Simulation summary

filled skutterudite SrOs4Sb12 was studied in r2SCAN (remark: metallic, and in good metals electrons carry most of the heat), where its bulk/shear modulus ratio equals 2.04, its longitudinal sound velocity equals 4.36 km/s, its vt equals 2.37 km/s, its average sound speed v_avg equals 2.65 km/s, its Debye temperature θD equals 272 K and its minimal lattice thermal conductivity (k_min) equals 0.60 W m-1 K-1.

orthorhombic MgAu6Zn5 [Immm] was studied in r2SCAN, where its reflectance dip wavelength equals 520 nm and its dip reflectance equals 69 %.

triclinic LiMnCl4 [P-1] was studied in HSE06, where its computed smallest direct band-gap energy Eg,dir equals 2.46 eV.

HgSb2 [Cmcm] was studied in r²SCAN+rVV10, where its CIELAB lightness L* equals 89, its color coordinate a* equals -2, its yellowness (b*) equals -1 and its C*ab equals 2.